Formula, Case, Theory, Remark, Result
a-In–Ga–Zn–O with cation ratio In:Ga:Zn = 3:2:1, "O atom (bonded to 2 In, 1 Ga and 1 Zn; 2.94 Å from the defect) at interstitial H (charge -1; as a hydroxyl; nearest metals Zn at 2.2 Å, Zn at 2.4 Å, Zn at 2.5 Å, In at 3.0 Å and In at 3.1 Å)", HSE06 on r²SCAN geometries, "such values missed their lab check; a learned potential made the glass; the structure isn't a minimum in HSE06; it may ionize in a larger cell; metals trap two of the electrons, and in HSE06 such forms are almost never as stable as charge +1", electric quadrupole coupling constant C_Q of the O-17 nucleus -3.31 MHz
a-In–Ga–Zn–O with cation ratio In:Ga:Zn = 10:1:1, "O atom (bonded to 3 In and 1 Ga; 3.59 Å from the defect) at an O vacancy (charge +2; the missing O was bonded to 4 In; nearest metals In at 2.1 Å, In at 2.2 Å, In at 2.5 Å, In at 2.7 Å and In at 3.0 Å)", LAK on r²SCAN geometries, such values missed their lab check; a learned potential made the glass; includes a lasting rearrangement of the glass, electric quadrupole coupling constant C_Q of the O-17 nucleus 3.13 MHz
amorphous In-Zn oxide (In:Zn = 1:2), "O atom (bonded to 2 In and 2 Zn at 2.02 to 2.20 Å), defect-free, quenched sample 5", DFT (r2SCAN), such values missed their lab check; a learned potential made the glass, electric quadrupole coupling constant C_Q of the O-17 nucleus -3.18 MHz; EFG asymmetry parameter η 0.41
a-In–Ga–Zn–O with cation ratio In:Ga:Zn = 3:1:2, "O atom (neighbours Zn at 1.87 Å (which has 4 O), Zn at 1.93 Å (4 O), Zn at 1.93 Å (4 O), In at 2.29 Å (4 O); 2.53 Å from the defect) at an O vacancy with one H 2.8 Å away (charge -1; as H on metal; the missing O was bonded to 1 In, 1 Ga and 2 Zn; the metals nearest to the vacant site are Ga at 1.5 Å, In at 1.8 Å, Zn at 2.7 Å, Zn at 2.9 Å and Zn at 3.0 Å)", HSE06 on r²SCAN geometries, "such values missed their lab check; a learned potential made the glass; it may ionize in a larger cell; metals trap two of the electrons, and in HSE06 such forms are almost never as stable as charge +1", electric quadrupole coupling constant C_Q of the O-17 nucleus 1.79 MHz; EFG asymmetry parameter η 0.45
a-In–Ga–Zn–O with cation ratio In:Ga:Zn = 5:1:3, "O atom (bonded to 3 In and 1 Zn; 2.93 Å from the defect) at interstitial H (charge -1; as H on metal; nearest metals Zn at 1.7 Å, In at 1.9 Å, In at 2.7 Å, In at 3.3 Å and Ga at 3.3 Å)", HSE06 on r²SCAN geometries, such values missed their lab check; a learned potential made the glass; usually not the lowest form at this charge, electric quadrupole coupling constant C_Q of the O-17 nucleus 2.10 MHz
a-In–Ga–Zn–O with cation ratio In:Ga:Zn = 3:1:1, "O atom (bonded to 1 In, 1 Ga and 1 Zn at 1.82 to 2.04 Å), defect-free quenched configuration #5", DFT (r2SCAN), such values missed their lab check; a learned potential made the glass, electric quadrupole coupling constant C_Q of the O-17 nucleus 5.11 MHz; EFG asymmetry parameter η 0.43
a-In-Ga-O (cation ratio In:Ga = 1:5), "O atom (bonded to 1 In and 2 Ga; 3.09 Å from the defect) at an O vacancy (charge +2; the missing O was bonded to 1 In and 2 Ga; nearest metals Ga at 2.2 Å, Ga at 2.4 Å, Ga at 2.8 Å, Ga at 2.8 Å and In at 2.9 Å)", HSE06 on r²SCAN geometries, such values missed their lab check; a learned potential made the glass, electric quadrupole coupling constant C_Q of the O-17 nucleus -4.22 MHz
amorphous In-Zn oxide (In:Zn = 1:1), "O atom (bonded to 1 In and 3 Zn; 2.46 Å from the defect) at an O vacancy holding two H (charge 0; as two H on metals; the missing O was bonded to 3 In and 1 Zn; nearest metals Zn at 1.9 Å, In at 2.1 Å, In at 2.2 Å, In at 2.8 Å and In at 3.0 Å)", LAK on r²SCAN geometries, such values missed their lab check; a learned potential made the glass, electric quadrupole coupling constant C_Q of the O-17 nucleus 2.17 MHz